Computed values

bixbyite In2O3 (Ia-3), Cr dopant on an In site (Cr_In), In site surrounded by 6 O atoms averaging 2.18 Å away, m_tot(q = +1) = 2 μB, m_tot(q = 0) = 3 μB, q = +1 not in its ground-state configuration by HISS (remark: the host also self-traps holes; such values missed their lab check) → vertical emission energy for recombination of a valence band hole with the defect in charge state 0 0.07 eV, vertical photoionization energy for hole emission from charge state +1 2.12 eV
protonolysis reaction GeCl4(g) + N2H4(g) → GeCl3NHNH2(g) + HCl(g) by ωB97X-D3(BJ) → singlet TS entropy relative to isolated reactants (T = 298 K, p = 1 bar) -153.5 J/(mol K), ZPE(TS) − ΣZPE(isolated reactants) for the singlet path -0.9 kJ/mol
gas-phase reaction Cu(iPr-amd) → Cu(CH3) + CH3CH(CH3)NC(CH3)NCHCH3, iPr-amd: N,N'-diisopropylacetamidinate by transition-state theory on CCSD(T)//PBE0-D3(BJ) with Lindemann falloff (remark: the same calculation in ωB97M-V missed its lab check on main-group rates; the saddle lies below the separated products) → log10 of the first-order rate constant in s⁻¹ at 300 °C under 100 Pa of N2 4.7
gas-phase dissociation Ir(iPr-amd)(CO)2 → Ir(iPr-amd)(CO) + CO, iPr-amd: N,N'-diisopropylacetamidinato by B2GP-PLYP-D3(BJ)//ωB97X-D3(BJ) (remark: not checked against measurements) → bond dissociation energy at 0 K 3.03 eV
single Ge adatom on bare Ge(100), with buckled dimers (p(2×2)) by r2SCAN+rVV10 (remark: this method missed its lab check on barriers; a lower route may have been missed) → hopping diffusion barrier E_hop along the lowest-barrier direction 0.537 eV, Ed (hopping, second easiest direction) 1.061 eV
wurtzite AlN (P63mc), complex of a B dopant on an Al site and an O dopant on a N site (B_Al–O_N), charge +1, Cs symmetry, local vibrational mode: the 2nd highest of 2 by PBEsol at r2SCAN's lattice (remark: may lie within the host's longitudinal optical band) → ν_harm 963 cm^-1
the gas-phase dissociative ionization e⁻ + BCl(PH3) → BCl + PH3⁺ + 2 e⁻ by PBE0-D3(BJ)//ωB97X-D3(BJ) (remark: not checked against measurements; a ground state's spin is unsure; the neutral has a lower form) → thermochemical reaction threshold ΔE(0 K) 9.82 eV
C solute atom at the Σ9 (114) symmetric tilt grain boundary about the [1-10] axis in body-centred cubic Mo, solute coverage of one atom per 0.84 nm² by r2SCAN (remark: not checked against measurements) → E_seg^FS of an interstitial solute from bulk Mo, solute kept at its as-cleaved position (negative = bound) -2.24 eV
a-InGaZnO (In:Ga:Zn = 10:1:1), O atom (bonded to 4 In; 1.88 Å from the defect) at an O vacancy holding one H (charge -1; as H on metal; the missing O was bonded to 4 In; nearest metals In at 1.7 Å, In at 1.9 Å, In at 2.2 Å, In at 3.1 Å and In at 3.7 Å) by HSE06 on r2SCAN geometries (remark: such values missed their lab check; a learned potential made the glass; it may ionize in a larger cell; metals trap two of the electrons, and in HSE06 such forms are almost never as stable as charge +1) → ¹⁷O C_Q 2.67 MHz
cubic GaAs by HSE06 → As-Ga bond length (4 nearest Ga atoms) 2.45 Å, As–Ga stretching force constant for the 4 nearest Ga neighbors 6.1 eV/Å²
beta-Si3N4 (P63/m), interstitial Ta atom (Ta_i), charge -2, spin 1/2, about C1 symmetry, nucleus: N with 3 Si at 1.70 to 1.82 Å, 3.25 Å from the atom with the most spin by r2SCAN on HSE06 geometries (remark: a lower, rearranged state exists) → CQ(¹⁴N) -2.02 MHz, atomic spin population (Voronoi partitioning) 0.028 electrons
[Co(S2O3)(H2O)5] in water, octahedral, quartet, ligand bound by 1 S; ligand, in any protonation state: thiosulfate by ωB97M-V/SMD//B3LYP-D4 with no outer waters → Wiberg bond order of the Co–S bond to the ligand 0.33, smallest Co–O(water) Wiberg bond index (WBI) 0.14, max. WBI(Co–OH2) 0.16